First-principles data

With PBE+D3(BJ), we obtain for the (110) face of orthorhombic Si2N2O (Cmc2_1, No. 36) (9.3 Å thin film) (remark: doubtful: it includes the strain energy of another functional's geometry) a surface energy per unit area of 2.0 J m⁻².